Calculated properties

When an O atom (bonded to 2 Si at 1.62 to 1.64 Å with an angle of 146°; 4.3 Å from the defect's centre; 0.5 Å into the amorphous SiO2 from the interface) at a Si vacancy with added 2 H (charge -1; spin moment 1 μB; 3.4 Å into the Si from the interface) in a stack of SiO2 on Si(001) (model 3) is calculated with HSE06 (remark: one small model of the interface), the oxygen partial atomic charge (IAO scheme, ground state) is -0.90 e.
We ran PBEsol on rescaled r2SCAN geometries on an O interstitial defect (O_i) in tetragonal Nb4N3 [#139] (competing low-energy geometry, O–Nb coordination number 6, d(O–nearest ideal Nb site) = 2.07 Å) (remark: not checked against measurements; the lowest interstitial has a host atom off its site, which may take a high barrier to reach) and found that its energy above the r2SCAN most stable configuration, 6-fold Nb-coordinated O with host N shifted from its lattice positions, ZPE not included is 0.22 eV.
We ran HISS on a substitutional Mg impurity at the Hf site (Mg_Hf) in o-HfO2 [#29] (net magnetization 0 μB (q = 0), 1 μB (q = -1)) (remark: one charge is never the lowest (negative U); one vibration describes it poorly; such values missed their lab check) and found that its effective vibrational energy ħΩ of the charge 0 state along the 0/-1 configuration coordinate is 82 meV, its HR factor, q = -1, starting at the q = 0 geometry is 130 and its effective vibrational energy ħΩ of the charge -1 state along the 0/-1 configuration coordinate is 36 meV.
We ran HSE06 on interstitial N in zinc-blende InP [F-43m] (with the pure elements as reservoirs) (remark: a lower state may be missing; not checked against measurements) and found that its formation energy E_f of the defect with charge +2 for a Fermi level at the top of the valence band is 2.19 eV.